{"compound": "LaNiSb", "space_group": "No. 194", "method": "DFT-HSE06", "calculated E_gap [eV]": 0.00}
{"compound": "Al2O3: the α-Al2O3(0001) surface with 2 Cl and 2 H added, structure 41ea66", "method": "PBEsol", "E_rel (start = 0) [eV]": -1.99}